DFT results

formula & case & functional & remark & nuclear quadrupole coupling constant C_Q of ⁷¹Ga [MHz] \\
\hline
a-InGaZnO$_4$ & Ga atom (bonded to 5 O; 3.92 Å from the defect) at an O vacancy (charge +2; the missing O was bonded to 2 In and 1 Ga; nearest metals In at 2.3 Å, Ga at 2.9 Å, In at 3.0 Å, Ga at 3.7 Å and Ga at 3.8 Å) & LAK on r2SCAN geometries & such values missed their lab check; a learned potential made the glass & 18.0 \\
a-GaZnO (Ga:Zn = 2:1) & Ga atom (bonded to 4 O; 3.40 Å from the defect) at interstitial H (charge +1; as a hydroxyl; nearest metals Ga at 2.4 Å, Zn at 2.5 Å, Zn at 2.5 Å, Ga at 2.7 Å and Ga at 2.8 Å) & LAK on r2SCAN geometries & such values missed their lab check; a learned potential made the glass & 11.6 \\